Simulation summary

PaMgNa2S4 (space group No. 10); r2SCAN meta-GGA; V/N: 21.7 A^3/atom
SrH2F4 (space group No. 70); r2SCAN meta-GGA; ΔH_f: -2.81 eV per atom
Mn2NbHf (space group No. 139); r2SCAN meta-GGA; reflectance at 450 nm: 63 %; reflectance at 550 nm: 65 %; reflectance at 633 nm: 61 %; reflectance at 650 nm: 61 %
InIrMg (space group No. 131); r2SCAN meta-GGA; mean atoms-in-molecules (AIM) basin volume for Mg: 6.7 Å³; mean atoms-in-molecules (AIM) basin volume for Ir: 30.1 Å³; mean atoms-in-molecules (AIM) basin volume for In: 24.5 Å³
Au2Ba13 (space group No. 2); r2SCAN meta-GGA; C24: -0.6 GPa; C25: -0.9 GPa; C26: -2.7 GPa; C34: 0.0 GPa; C35: 1.8 GPa; C36: 0.5 GPa
anatase-type SnO2 (space group No. 141); r2SCAN meta-GGA; E above hull: 86 meV atom⁻¹; cohesive energy per atom: 4.76 eV per atom; density ρ: 6.13 g/cm^3; formation energy E_f calculated with spin–orbit coupling (SOC): -1.775 eV per atom; vs measured: SnO2 (P42/mnm): cohesive energy = 1381.1 kJ/mol (enthalpy of atomisation at 298.15 K), density = 6.99 g/cm³; SnO2 (tetragonal, P42/mnm): formation enthalpy = -580.7 kJ/mol, or -2.006 eV/atom (298 K)
Ti5CsTe8 (space group No. 12); r2SCAN+rVV10; net spin magnetisation including spin-orbit coupling: 3.09 μB per formula unit
BiCe6S12 (space group No. 148); r2SCAN+rVV10; ΔH_f: -1.95 eV per atom
CuPtLa (space group No. 194); r2SCAN meta-GGA; interband imaginary permittivity ε″ at 0.5 eV: 42; interband imaginary permittivity ε″ at 0.75 eV: 41; interband imaginary permittivity ε″ at 1 eV: 38; interband imaginary permittivity ε″ at 1.25 eV: 24; interband imaginary permittivity ε″ at 1.5 eV: 13; interband imaginary permittivity ε″ at 2 eV: 17
Hg2RbCs2F7 (space group No. 139); r2SCAN shifted to the HSE06 gap; energy at which direct absorption first reaches 1 per micrometre: 4.81 eV; calculated absorption onset energy minus bandgap: 1.74 eV; energy at which direct absorption first reaches 10 per micrometre: 5.20 eV; 589 nm absorption coefficient due to k-conserving transitions: 0.00 per μm; theoretical maximum power conversion efficiency of a 0.5 μm thick solar cell from direct absorption: 0.0 %
SrIn2S4 (space group Fddd); r2SCAN+rVV10; shear elastic modulus: 21.0 GPa; E-modulus: 53.9 GPa; lateral contraction ratio ν: 0.28; density ρ: 4.11 g/cm^3; bulk modulus: 40.1 GPa; universal elastic anisotropy index: 0.38
Pb3NiTb5 (space group No. 193); r2SCAN meta-GGA; interband imaginary permittivity ε″ at 3 eV: 11; interband imaginary permittivity ε″ at 5 eV: 10